Calculated properties

According to r2SCAN+rVV10, an F atom (in HF, which has no bond to the surface; bonded to H; donating an H bond to O) of reacted SF4 (split into F2OS (with O from the slab, with no bond to the surface), HF (with H from the slab, with no bond to the surface) and F (on Al)) on amorphous Al2O3 with 7.2 OH per nm² (coverage 0.90 per nm²) (remark: one small patch, and a learned potential made the glass; the surface is metastable, as it has a lower form; other products may be lower) has a length of the F–H bond of 0.97 Å, a H-bond distance between its own H and the accepting O atom of 1.53 Å and a height h above the top non-H atom of the adsorbate-free slab of -0.1 Å.
At the r2SCAN+rVV10 level, an F atom (bonded to H) of gaseous hydrogen fluoride (HF) (isolated molecule) shows a length of the F–H bond of 0.92 Å.